Calculated properties

| formula | space group | system | method | remark | result |
|---|---|---|---|---|---|
| pristine Ir(111) | - | band of the skeletal bend at C bonded to three C and Ru (the higher in wavenumber of 2 such; 2 modes per cell) at the reacting site after the step Ru(EtCp)2 → C14H17Ru* + H* (Ru(EtCp)2 dissociates at a C-H bond of an ethyl's CH3), cell covering 1.0 square nanometres | r2SCAN+rVV10 | not checked against measurements; the product may have lower forms | IR intensity per cell with the field normal to the surface 0.3 km/mol |
| O vacancy with 2 H atoms added near the interface between Si4O5N2 and Si(001) | - | 0.6 Å on the silicon side of interface no. 2 | HISS | one site in one model; shallow levels aren't counted; a nearby site is lower; a lower state of another sort isn't counted | Fermi-level-independent charge state within the band gap of Si 0.00 e |
| interstitial O at the (11-21)[1-100] symmetric tilt grain boundary in hcp Ti | - | uniaxial tensile strain along the GB normal at 0 K with fixed transverse dimensions, one oxygen atom per 0.25 nm² of GB, bicrystal of 36 sites, 5.1 Å wide at its narrowest, 13 Å between GBs, strain measured from the undoped bicrystal's length | r2SCAN | a lower structure of the boundary may exist; the cell's two boundaries interact; the boundary hardly binds this guest, so it's unlikely to reach this coverage; not fully relaxed | centre-to-nearest-nucleus radius of the biggest void at 33% elongation 3.2 angstrom; largest in-plane relative displacement of adjacent atoms at 33% strain 2.5 angstrom |
| initially bare α-Al2O3(1-102), after replacing 8.2 O per nm² by S | - | simulation cell with a 1.22 nm² cross-section parallel to the surface | r2SCAN+rVV10 | a rebuilt layer, which a real surface needn't reach | change in the vacuum level from the unmodified surface, with potentials aligned deep in the slab 2.19 eV |
| gas-phase protonolysis RuOF4 + (CH3)2NNH2 → RuO(CH3N(CH3)NH)F3 + HF | - | - | ωB97X-D3(BJ) | - | Ru–F interatomic distance for the bond that reacts in the first reactant 1.83 angstrom; Mayer bond order in reactant 1 of the Ru–F bond involved in the reaction 0.83; net charge on the Ru atom in reactant 1 by Hirshfeld partitioning 1.00 e; internuclear distance of the reacting H–N bond in the second reactant 1.01 angstrom; BO_Mayer(H–N) of the reacting bond in reactant 2 0.99 |
| monoclinic O2Zr | P21/c | defect pair of Cl substituting for O and Hf substituting for Zr, charge 0, spin 1/2, on the O site with 3 Zr at a mean 2.09 Å, about C1 symmetry, nucleus: Hf with 6 O at 2.03 to 2.34 Å and 1 Cl at 2.42 Å, part of the defect, 4.63 Å from the atom with the most spin | HSE06 | hardly checked against measurements for such a metal; the isotropic part lacks core polarization | hafnium-177 hyperfine interaction tensor eigenvalue closest to zero 1.21 MHz; hafnium-177 hyperfine interaction tensor eigenvalue with the middle absolute value 1.26 MHz; largest-magnitude principal value of the ¹⁷⁷Hf hyperfine tensor 1.61 MHz |
| bare Si(001)-2×1 | - | band of the symmetric Si-Cl stretch of Cl bonded to Si (mixed with the Ge-Si stretch of Si bonded to three Cl and Ge; the higher in wavenumber of 2 such; one mode per cell) at the reacting site after the step SiHCl3(g) → SiCl3* + H* (at the two atoms of one dimer (bare Si and bare Ge)), cell covering 2.4 square nanometres | rev-vdW-DF2 | not checked against measurements; the product may have lower forms | IR intensity per cell with the field normal to the surface 24 km/mol |
| P21/c monoclinic phase of ZrO2 with Al dopants at 12.5% of cation sites and charge-neutralizing O vacancies at 3.12% of sites | - | lattice-matched to the polar phase's (001) plane under -2% biaxial strain, own minimum-energy orientation, cation disorder from a single Zr28Al4O62 SQS | r2SCAN | not checked against measurements | shortest cell edge in the pseudocubic setting 4.936 angstrom; intermediate-length cell edge in the pseudocubic setting 5.162 angstrom; longest cell edge in the pseudocubic setting 5.327 angstrom |
| Ru | P63/mmc | Cu_Ru–S_Ru defect pair, 96-site supercell, pair separation 3.42 Å, lattice-site separation 3.79 Å, 4 common host neighbors | r2SCAN | - | nearest S–Ru separation 2.34 angstrom; displacement of S from the ideal lattice site 0.51 angstrom |
| perovskite (CaTiO3)_8 cell with La occupying 1 and Li occupying 1 of the Ca positions | - | most stable configuration found, fully relaxed, Pm symmetry, pseudocubic a ≤ b ≤ c, clamped single-domain values at 0 K | PBEsol | the same calculation in r2SCAN+rVV10 missed its lab check; the perovskite cell's tilts and polarity may come from its cation order; seems to include a switch that may be irreversible; the cell is polar, so this may be a frozen ferroelectric's response; r2SCAN+rVV10 overestimates undoped CaTiO3's permittivity | dielectric constant along b between fields of ±1 MV/cm 175; induced dipole moment per unit volume along b at 1 MV/cm (dielectrically stiffer sense) 9.37 μC/cm2; dielectric energy density at 1 MV/cm applied in the less easily polarised sense of the b axis 4.08 J/cm³; induced polarization along b at 1 MV/cm for the field polarity with the larger response 21.39 μC/cm2; stored energy density U under an electric field of 1 MV/cm in the more polarizable sense along b 9.49 J/cm³ |
| clean (110)-oriented GaAs surface | - | S atom (bonded to 2 H, and to Ga of the surface) of intact adsorbed H2S, adsorbate coverage of 0.74 per nm² | HSE06 ΔSCF on r2SCAN+rVV10 geometries | its lab check passed, but had no case like this | BE(S 2p3/2) relative to E_vac of the surface prior to adsorption (single-line experimental calibration) 168.58 eV |
| product complex of the gas-phase protolysis WCl6 + (CH3)3CNH2 → W((CH3)3CNH)Cl5 + HCl | - | 2S+1 = 1 | ωB97X-D3(BJ) | - | d(H–Cl) for the bond formed by the reaction 1.77 angstrom; Mayer bond order of the H–Cl bond formed in the reaction 0.49 |
| SiO2(101) surface (α-cristobalite) bearing 4.9 OH/nm² as single silanols | - | reaction O-TaCl4* + AlHMe2 → O-TaHCl3* + AlMe2Cl (ligand swap with a co-reactant; following O-H* + TaCl5 → O-TaCl4* + HCl; the grafted Ta is bonded to one O and one OH of the surface), cell cross-section 1.63 nm² parallel to the surface | transition-state theory on ωB97M-V//r2SCAN+rVV10 | not checked against measurements; the products lie above the transition state; the saddle may be that of another motion | log10 of the rate in s⁻¹ per unoccupied site for gas-phase reactant at 1 Torr crossing the barrier at 400 °C 4.6; log10(k/s⁻¹) from the adsorbed state at 100 °C 5.1; log10(k/s⁻¹) from the adsorbed state at 200 °C 6.8; log10(k/s⁻¹) from the adsorbed state at 300 °C 7.8; log10(k/s⁻¹) from the adsorbed state at 400 °C 8.6 |
| gaseous Hf(allyl)(NMe2)3 | - | name: (allyl)tris(dimethylamido)hafnium | ωB97M-V without VV10//ωB97X-D3(BJ) | - | dipole moment μ 0.24 D |
| near-interface C vacancy at nitrided SiO2 on the polar faces of 4H-SiC | - | 6.4 Å into the 4H-SiC from interface 1, the Si face, (0001), of 4H-SiC against nitrided SiO2, at a site bonded to 4 Si, Fermi level at the VBM of 4H-SiC, against graphite | r2SCAN | one site in one model; not checked against measurements | defect formation energy in charge state +2 2.32 eV; defect formation energy in charge state +1 3.35 eV; defect formation energy in charge state 0 4.59 eV; defect formation energy in charge state -1 6.87 eV; defect formation energy in charge state -2 9.31 eV |
| ordered Mg0.75Cd0.25Te | P-43m | Ga substituting for Mg, ordered alloy | HSE06 | a charge may not be stable; this method missed its lab check on levels | ZPL (h⁺ capture at q = 0) 2.14 eV; Franck–Condon shift for hole capture at charge 0 0.44 eV; ⟨ħω⟩ (h⁺ capture, initial q = 0) 18 meV; lower-bound estimate of the Huang–Rhys parameter S for hole trapping in charge state 0 24.2; classical energy barrier for hole capture by multiphonon emission at charge 0 1.62 eV; peak emission energy E_em for hole capture at charge 0 (if radiative) 1.69 eV |
| a single Co adatom on one layer of pseudomorphic Zn on Cu(100) | - | - | transition-state theory on r2SCAN+rVV10 | not checked against measurements; the search for paths was incomplete; the adatom is metastable, as it's lower once it enters or rearranges the surface; a lower route may have been missed; the adatom is partly embedded, or the surface buckles under it; the added element's arrangement is assumed; the prefactor is assumed, and may be tenfold off | k_ex per path, adatom ↔ surface atom (T = 25 °C) 640 s⁻¹; k_ex per path, adatom ↔ surface atom (T = 100 °C) 58000 s⁻¹; k_ex per path, adatom ↔ surface atom (T = 250 °C) 9.8e+06 s⁻¹; k_ex per path, adatom ↔ surface atom (T = 400 °C) 1.7e+08 s⁻¹ |
| β-CSi | - | Au substituting for Si, 3C polytype, charge -2, spin 1/2, about Cs symmetry, nucleus: Si with 4 C at 1.84 to 1.91 Å, 1.84 Å from the atom with the most spin, mean of 2 alike | PBEsol on HSE06 geometries | - | net spin within the atom's Voronoi cell 0.014 electrons |
| dissociation of adsorbed SiH3N(CH3)2 into adsorbed SiH2N(CH3)2 and H on the Br-covered, Si-terminated TaSi2(10-12) surface (7.9 Br nm⁻²) | - | 1.53 nm² of surface per periodic cell | harmonic transition-state theory on r2SCAN+rVV10//rev-vdW-DF2 | the same calculation in rev-vdW-DF2 missed its lab check on clean surfaces' barriers; the surface itself rearranges; an adsorbed state may be short-lived; it may split as it lands; the layer has a lower arrangement that the search missed; the layer rearranges into a higher form than its reference, and a lower one may exist; may include a further rebuilding of the surface; may be too fast, as any rise to the separated fragments isn't counted | base-10 logarithm of the forward reaction rate constant in s⁻¹ at 200 °C -3.1; base-10 logarithm of the forward reaction rate constant in s⁻¹ at 300 °C -0.7; base-10 logarithm of the forward reaction rate constant in s⁻¹ at 400 °C 1.0 |
| zinc-blende CdTe | F-43m | Os on Cd's site, net spin 1 μB at charge +1 and 2 μB at charge 0 | DD-r2SCAN | the spin is unsure | E(+/0) - E_VBM 0.99 eV; donor ionization energy (+/0) 0.81 eV |
| aqueous ligand substitution [Pt(OH)4(H2O)2] + C2H3N3 → [Pt(C2H3N3)(OH)4(H2O)] + H2O | - | ligand, in any protonation state: 1,2,4-triazole | DLPNO-CCSD(T)/CBS//B3LYP-D4 plus ωB97M-V/SMD solvation with no outer waters | not checked against measurements, and ωB97M-V/SMD's mean absolute error on binding constants is 9.3 log units | log10 equilibrium constant (25 °C) 8.6 |
| interstitial hydrogen near the interface between Si3N4 and Si(111) | - | 0.3 Å into the Si from interface 1, bonded to 1 N at charge +1, bonded to 1 Si at charge -1, Fermi level at the VBM of Si, against H2 molecules | HSE06 | one site in one model; not checked against measurements | defect formation energy in charge state 0 0.98 eV; defect formation energy in charge state -1 2.30 eV |
| germanium–germanium bond cleavage of GeH(GeH3)2–GeH3 by acid hydrolysis with H3O⁺ in water, modelling germanium | - | 3 extra explicit H2O, [etchant] = 1 M, dissociative mechanism | ωB97M-V/C-PCM//B3LYP-D4 | this method missed its lab check; no saddle was found, so a constrained structure stands in for it | ΔG(separated reactants → transition state 2) for forming the Ge–O bond at 25 °C 182.3 kJ/mol |
| gas-phase formation of Ni(SiCl3)Cl and HCl from NiCl2 and SiHCl3 by silylation | - | - | PW6B95-D3(BJ)//ωB97X-D3(BJ) | not checked against measurements; an atom bridges the metal and another atom in the product | ΔH_rxn at 298 K 93.8 kJ/mol |